{"compound": "TiNbCo2NiAl", "space_group": "C2/m", "method": "SG4", "remark": "doubtful: the cell and its end members may not have kept one structure", "enthalpy of mixing ΔH_mix from the Cmmm end members Ti2Co2NiAl and Nb2Co2NiAl [meV atom⁻¹]": 27.81}